Calculated properties

According to r2SCAN+rVV10, one Mo atom on free-standing pristine monolayer h-BN, at 4% biaxial tension (TS for passing through the sheet) has a deformation energy of the sheet of 10.99 eV. At the r2SCAN+rVV10 level, one Pt atom on free-standing pristine monolayer h-BN, at 6% biaxial tension (at the transition state for passing through) shows a deformation energy of the sheet of 5.79 eV. At the r2SCAN+rVV10 level, one Nb atom on free-standing pristine monolayer h-BN (at the transition state for passing through) shows a deformation energy of the sheet of 13.32 eV. According to r2SCAN+rVV10, a lone Sb atom on free-standing graphene with a N–O alternately co-doped double vacancy (4 rim atoms substituted) (TS for passing through the sheet) has a deformation energy of the sheet of 2.84 eV. According to r2SCAN+rVV10, one Bi atom on free-standing monolayer 1T-TiS2 with one S vacancy in the upper face (at the transition state for passing through) has a deformation energy of the sheet of 4.39 eV.